Formula & Symmetry & Case & Functional & Remark & Highest-frequency Γ mode without LO–TO splitting [cm⁻¹] \\
\hline
D03-ordered triiron aluminide & - & - & PBEsol & without LO-TO splitting & 369 \\
AuCuAl2O4 & P-6m2 & at 4 GPa & HSE06 & without LO-TO splitting & 859 \\